First-principles data

Co2PdNi [P-6m2], (11-20) surface, 6.4 Å film
functional: EAM (force field)
surface energy: 1.93 J/m2